compound, space group, theory, net spin moment [Bohr magnetons per atom]
Li3CoFe5F18, P321, r2SCAN+U, 0.74
orthorhombic dicobalt phosphide, -, DFT (PBE), 0.12
BiIr3Zr3Sb2, P3m1, r2SCAN+D4, 0.00
BeCuGeO4, Pccm, DFT (r2SCAN), 0.00